With MACE-MPA-0 (machine-learned potential), we obtain for LiLu₂AuO₂Te₂ (P4̄m2, #115) a Voigt–Reuss–Hill shear modulus of 19.19 GPa, a Young's modulus E in the Hill approximation of 52.01 GPa, an elastic stiffness c11 of 109.1 GPa, an elastic stiffness c12 of 35.89 GPa, an elastic stiffness c13 of 40.02 GPa and an elastic stiffness c33 of 88.71 GPa.